* BaAlSiH [P3m1, #156]: DFT-PBE (remark: doubtful: it includes the strain energy of another functional's geometry) heat of formation -0.43 eV atom⁻¹
* cadmium germanium diphosphide chalcopyrite(110), 10.1 Å thick film: HSE06@PBE calculated electronic band gap 1.56 eV; vs lab value: bulk CdGeP2 (chalcopyrite, I-42d): band gap = 1.8 eV (298 K)
* zincblende cadmium monosulfide [F-43m, #216]: hybrid DFT (HSE06) calculated electronic band gap 2.06 eV; vs lab value: band gap = 2.4 eV (zincblende, 300 K, direct)
* Cd2Hg2SeTe3 [R3m, #160], Sb_Hg (next to 4 Te), 1 of 8 replaced: SevenNet-l3i5 (machine-learned potential) substitutional energy 0.76 eV
* AgCu3O2 [Cmce, #64]: PBEsol+U+D3 m_h* (harmonic average over directions) 0.439 mₑ
* Cs2SnBr2I4(110) [Imm2, #44], 20.6 Å thick film: PET-OMat-S (machine-learned potential) γ_surf 0.02 J/m2
* 3R-tungsten(IV) sulfide, 2D form, number of layers: 1: HSE06@PBE E_vac − E_CBM 3.41 eV
* Ba3ZrSn2O9 [P-3m1, #164]: hybrid DFT (HSE06) (remark: doubtful: it includes the strain energy of another functional's geometry) E_mix (ref. BaSnO3 and BaZrO3, both Pm-3m) -17.97 meV atom⁻¹
* WSSe, 2D form, biaxially strained in-plane by -1%: DFT (LDA) (remark: doubtful) E_vac − E_CBM 3.57 eV
* corderoite (Hg3S2Cl2) [I213]: r2SCANh calculated largest energy gap near the Fermi level 3.110 eV, calculated electronic gap between occupied and empty levels 3.110 eV; vs lab value: optical gap = 3.2 eV
* BeCdSn2P4 [I-4, #82]: DFT (r2SCAN) calculated largest energy gap near the Fermi level 1.169 eV, calculated electronic gap between occupied and empty levels 1.169 eV
* HfN (hafnium(III) nitride) [P63/mmc, #194], (0001) biaxial strain, ε_∥ = -3%: PW91 mean density of states in a window of roughly ±0.4 eV centred on E_F 0.276 states/eV per atom
* BiSb3(11-20) [R3m, #160], 6.6 Å thick film: PBE+D3 ionization potential (IP) 4.34 eV
* Zn2Cd2S3Se [Amm2]: DFT (r2SCAN) V/N 23.1 Å3/atom
* AlNbO4 (aluminum orthoniobate) [Cmc21, #36]: DFT-PBE heat of formation -2.62 eV atom⁻¹
* PdPtGe2 [Pmn21, #31]: DFT-PBEsol mean density of states in a window of roughly ±0.4 eV centred on E_F 0.275 states/eV per atom, E_mix (ref. PtGe and PdGe, both Pnma) -11.11 meV atom⁻¹